First-principles data

Q: What does DFT (PBEsol) give for Cu$_3$Ag$_3$In$_2$ (#166) ((10$\bar{1}$0) biaxial strain, ε = +3%) (remark: doubtful: the k-mesh, or the interpolation on it, may be too coarse)?
A: The DOS near E$_F$ (about ±0.2 eV) is 0.286 states/eV per atom.